Simulation summary

1. Pu3Sn (P4mm), +1.5% equibiaxial strain in (100), other strain components zero: PBEsol magnetic moment 0.00 Bohr magnetons per atom